[r2SCAN+rVV10] OH-covered monoclinic HfO2(-111) (2.3 terminal OH nm⁻², 2.3 bridging OH nm⁻²), band of the bend of OH bonded to two Hf (the higher in wavenumber of 2 such; 2 modes per cell) at the reacting site before the step O-H* + HfCl4 → O-HfCl3* + HCl, 1.3 nm² cell (remark: such values missed their lab check in r2SCAN+rVV10): lower end of the band's harmonic frequency range = 1079 cm^-1, position of the band's highest-lying mode in the harmonic approximation = 1088 cm^-1
[B2GP-PLYP-D3(BJ)//ωB97X-D3(BJ)] dissociative electron attachment to gas-phase TiHCl yielding H⁻ and TiCl (remark: not checked against measurements): thermochemical threshold at 0 K = 2.24 eV
[r2SCAN molecular dynamics] dimerized Si(100) (2×1) carrying 0.8 F atoms/nm² on former Cl sites of an adlayer of one Cl per dimer atom, recoil ejection of F from the surface, kick along the outward normal to the F atom, which has 1 F-Si bond to the surface and lies 0.44 Å below the highest atom, 1.18 nm² cell at 0 K, one trajectory after a recoil of 6.88 eV: atomic-sphere magnetic moment of the F at t = 6.75 fs = 0.00 μB, atomic-sphere magnetic moment of the F at t = 14.91 fs = 0.00 μB, atomic-sphere magnetic moment of the F at t = 25.34 fs = 0.00 μB, atomic-sphere magnetic moment of the F at t = 36.36 fs = 0.47 μB, atomic-sphere magnetic moment of the F at t = 52.53 fs = 0.55 μB
[HISS] Ti on Ga's site with added H near the interface of amorphous HfO2 on amorphous InGa3Zn2O8, 3.0 Å into the amorphous InGa3Zn2O8 from interface 1 (remark: one site in one model; includes a wider rearrangement of the stack; not checked against measurements): ΔE of the passivation reaction with H2 molecules as reference, EF = midgap of a-InGa3Zn2O8 (ΔE < 0 exothermic) = -2.25 eV